Calculations on Ir3Pd2Cu [P-3m1, no. 164] (under 3 GPa) with hybrid DFT (HSE06) yield a calculated E_gap of 0.00 eV.
Calculations on Ag2CdSiS2Se2 [C2, no. 5] (-0.8% equibiaxial strain in (001)) with hybrid DFT (HSE06) yield a calculated E_gap of 1.78 eV.